{"formula": "AlAu2Na", "sg": "P63/mmc", "xc": "the learned potential PET-MAD, at its own relaxed structure and not DFT's", "equilibrium volume V0 from a machine-learned potential [Å^3/atom]": 19.55, "ML-potential formation energy E_form [eV atom⁻¹]": -0.349, "energy above competing phases from a machine-learned potential [meV atom⁻¹]": 48}
{"formula": "CrSbO3", "sg": "R3m", "xc": "r2SCAN+U", "volumetric mass density [g/cm³]": 5.88}
{"formula": "TiMnBe", "sg": "Imma", "xc": "r2SCAN", "E_f [eV atom⁻¹]": -0.14}
{"formula": "MnFeCoGe2", "sg": "Pmma", "xc": "r2SCAN", "volumetric mass density [g/cm³]": 7.55, "energy relative to competing phases [meV atom⁻¹]": 93, "cohesive energy Ec [eV atom⁻¹]": 4.15, "Fermi-level density of states [per eV per atom]": 0.54}
{"formula": "CrNaSe2", "sg": "R-3m", "xc": "PBE", "E_f [eV atom⁻¹]": -0.81}
{"formula": "ReBaO2N", "sg": "P4/mmm", "case": "non-spin-polarized", "xc": "r2SCAN", "shear modulus μ [GPa]": 116, "E [GPa]": 295}
{"formula": "Hf2S", "sg": "P63/mmc", "xc": "r2SCAN+rVV10", "cell volume per atom [Å^3/atom]": 19.2}
{"formula": "Sc2YCeO6", "sg": "Pmn21", "xc": "r2SCAN", "remark": "the magnetic order is undecided", "magnetization M [μB/atom]": 0.00}